According to r²SCAN, CrSi2 [P6422] has a lowest zone-center optical phonon frequency (negative if imaginary) of 210.5 1/cm.
At the PET-MAD-S 1.6 (machine-learned potential) level, low quartz (SiO2) (pressurized to 20 GPa) shows a lowest zone-center optical phonon frequency (negative if imaginary) of 179.3 1/cm.
At the vdW-DF-C09 level, TaOS [Cmmm] shows a lowest zone-center optical phonon frequency (negative if imaginary) of 93.11 1/cm.
At the PBEsol level, NbMoRu2 [P4/mmm] shows a lowest zone-center optical phonon frequency (negative if imaginary) of 116.2 1/cm.